SrFeSbO₅ (C2/c, #15)
functional: r2SCAN+U
largest atomic moment: 3.79 μB
magnetisation: 0.00 T
lead of parallel spins over the best other order: -18 meV per magnetic atom

Hf₂Ga(101) surface (I4/mcm, #140)
functional: r²SCAN
surface energy: 2.0 J/m2

HgPt₃O₆ (Cmmm, #65)
functional: r2SCAN, Reuss's bound at 300 K
Reuss bulk modulus at 300 K by r2SCAN: 208.2 GPa

HfTa₃N₆ (P2₁/m, #11)
functional: r²SCAN
bulk modulus: 328 GPa

HgBeTe₂ (I4̄2d, #122)
functional: the RPA on formation and cohesion (on r2SCAN's orbitals)
formation energy by the RPA: -0.35 eV per atom
cohesive energy by the RPA: 2.35 eV per atom

stannite-type Cu₂CdSiTe₄
functional: AMSET (on r2SCAN's bands)
mobility of electrons in the cell: 529.1 cm²/(V s)
mobility of holes in the cell: 164.5 cm²/(V s)

Ti₃TlBi₅ (P6/mmm, #191)
functional: r2SCAN+rVV10
density: 9.10 g/cm³
energy above competing phases: 32 meV/atom
cohesive energy: 3.49 eV/atom
states at Fermi level: 0.59 per eV per atom

BiAsO₄ (I4₁/a, #88)
functional: HSE06
theoretical band gap: 4.4 eV